First-principles data

When Zn₅S₄Te in R3m, #160 (at 1.5 GPa) is calculated with M06, the theoretical electronic band gap is 1.71 eV.